First-principles data

[r2SCAN+U] Cs2 F12 Mn3 (Cm): density = 3.38 g/cm³, energy above competing phases = 33 meV/atom
[r2SCAN+D4] Bi1 Lu1 O2 Se1 (P21/m): density = 8.87 g/cm³, energy above competing phases = 119 meV/atom
[DFT (r2SCAN)] La1 Ru1 Si2 (Cmcm): density = 6.33 g/cm³, energy above competing phases = 129 meV/atom, cohesive energy = 5.64 eV/atom, states at Fermi level = 0.68 per eV per atom
[DFT (r2SCAN)] Al1 Co2 Ge2 (P-3m1): density = 7.28 g/cm³, energy above competing phases = 80 meV/atom, cohesive energy = 4.34 eV/atom, states at Fermi level = 0.34 per eV per atom
[r2SCAN+rVV10] Cs1 Fe2 P2 (I4/mmm): density = 4.73 g/cm³, energy above competing phases = -38 meV/atom, cohesive energy = 4.04 eV/atom, states at Fermi level = 0.38 per eV per atom
[r2SCAN+rVV10] Ho3 S6 Sc1 (R3): density = 5.13 g/cm³, energy above competing phases = 38 meV/atom
[r2SCAN+U] scacchite (manganous chloride) (R-3m): density = 2.88 g/cm³, energy above competing phases = -342 meV/atom; vs expt.: density = 2.98 g/cm³ (scacchite, specific gravity)
[r2SCAN+rVV10] gamma-CuBr (F-43m): density = 5.38 g/cm³, energy above competing phases = 52 meV/atom, cohesive energy = 3.11 eV/atom; vs expt.: density = 5.05 g/cm³, cohesive energy = 557 kJ/mol, or 2.89 eV per atom (heats of formation)
[DFT (r2SCAN)] Al3 Hf1 Ti5 (P-6m2): density = 5.41 g/cm³, energy above competing phases = 29 meV/atom, cohesive energy = 4.84 eV/atom, states at Fermi level = 0.97 per eV per atom
[r2SCAN+D4] Br2 Ge1 H3 N1 (P21/m): density = 3.21 g/cm³, energy above competing phases = 9 meV/atom
[DFT (r2SCAN)] B1 Cs3 P2 (C2/c): density = 3.36 g/cm³, energy above competing phases = 28 meV/atom, cohesive energy = 3.05 eV/atom; vs expt.: B1 Cs3 P2 (monoclinic): density = 3.548 g/cm³ (single crystal, X-ray density)
[DFT (PBE)] B1 F4 I2 Na3 (P-421m): density = 3.05 g/cm³, energy above competing phases = 20 meV/atom, cohesive energy = 3.94 eV/atom